Computed values

Sc3Ag3Te2Se4 (space group C2/m) by DFT-PBEsol -> computed band gap 0.22 eV
hexagonal MgCu2 (space group P6_3/mmc), neutral copper-site vacancy (site 1 of 2), 36-atom cell by DFT-PBEsol -> density of states within about 0.4 eV of the Fermi level 0.377 states/eV per atom
tetragonal NdBi2O4I (space group P4/mmm) by DFT-PBEsol -> net moment 0.37 μB per atom
monoclinic Cu8Ti3 (space group C2/m) by DFT (r2SCAN) -> energy of formation -0.06 eV per atom
orthorhombic ordered Sn0.5Ge0.5SSe (space group P222) by HSE06+D3(BJ) (remark: doubtful: it includes the strain energy of another functional's geometry) -> energy of mixing from SnSSe and GeSSe in the Pccm structure 1.878 meV/atom
MgYPd2 (space group P4/mmm), Pb substituting for Mg, 1 in 8 by r²SCAN+SOC (remark: doubtful: it includes the strain energy of another functional's geometry) -> substitution energy 0.84 eV
monoclinic H2MnPCO6 (space group C2/m), germanium at the phosphorus position, 1 in 4 by DFT (r2SCAN) -> lattice constant a 5.956 Å, lattice constant b 14.80 Å, lattice constant c 5.580 Å, mean distance from the doped site to its 4 nearest neighbours 1.752 Å, change in volume per atom -0.808 %
hexagonal La2Rh3Ge (space group P6_3/mmc), (10-10) face, 9.7 Å film by DFT-PBEsol -> density of states within about 0.2 eV of the Fermi level 0.723 states/eV per atom
orthorhombic La2AlSi (space group Pmc2_1) by HISS+SOC -> computed band gap 0.00 eV
EuRhAl4Si2 (space group P4/mmm), Ir substituting for Rh, 1 in 4 by WC -> density of states within about 0.4 eV of the Fermi level 0.514 states/eV per atom, spin polarisation near the Fermi level 50.71 %, net spin moment of the cell 27.32 μB, largest spin moment on one atom 6.661 μB
orthorhombic LaYCoIn (space group Cmc2_1) by PET-OMat-S (machine-learned potential) -> shear modulus (Hill average) 22.80 GPa, Young's modulus (Hill average) 59.39 GPa, highest zone-centre vibration of the computed cell 168.0 cm⁻¹, energy of mixing from La2CoIn and Y2CoIn in the Cmcm structure 7.350 meV/atom, Poisson's ratio (Hill average) 0.302, longitudinal speed of sound in a polycrystal 3.519 km/s
trigonal Sc2ZrN3 (space group P-3m1), (10-10) face, 11.0 Å film by DFT (r2SCAN) -> density of states within about 0.2 eV of the Fermi level 0.203 states/eV per atom
monoclinic TaNb2WMo4 (space group P2/m) by DFT (LDA) -> energy of formation -0.09 eV per atom
TiCoSi (space group P4/nmm), neutral Ti-on-Si antisite, 24-atom cell, from the pure elements by DFT-PBEsol -> defect formation energy 3.01 eV
tetragonal ordered BaIn2.5AlGa0.5 (space group P-4m2) by WC (remark: doubtful: it includes the strain energy of another functional's geometry) -> energy of mixing from Ba2In5Al3 and Ba2In5Ga3 in the P-4m2 structure -4.160 meV/atom
trigonal Cs2LiCrI6 (space group P-3m1), tellurium at the iodine position, 1 in 18 by hybrid DFT (HSE06) (remark: doubtful) -> computed widest gap near the Fermi level 1.490 eV